| crystal | symmetry | theory | heat of formation [eV per atom] |
|---|---|---|---|
| Fe3BN3 | P4mm | r2SCAN | -0.05 |
| tetragonal indium chromium fluoride InCrF₃ | P4/mmm | r2SCAN+U | -2.28 |
| trigonal lead lanthanum fluoride Pb₂LaF₇ | P3m1 | HSE06 | -3.13 |
| tetragonal thulium iridium boride TmIr₄B₄ | P4₂/nmc | PBE | -0.50 |
| double perovskite Sr₂CoNbO₆ | Fm3̄m | r2SCAN | -2.77 |
| tetragonal copper nickel oxide CuNi₃O₄ | I4/mmm | r2SCAN | -1.00 |
| rhombohedral LiSc₂Al₃ intermetallic | R3̄m | r2SCAN | -0.39 |
| hexagonal lithium nickel antimonide Li₅NiSb₂ | P6̄m2 | r2SCAN | -0.55 |
| monoclinic actinium nickel hafnium oxide Ac₂NiHfO₆ | P2₁/c | r2SCAN | -3.25 |
| tetragonal tungsten boride W₅B₄ | P4̄m2 | r2SCAN | -0.33 |
| Ta3SiC | Cmcm | r2SCAN | -0.68 |
| triclinic TaI₃Cl₂ | P1̄ | r2SCAN+rVV10 | -0.96 |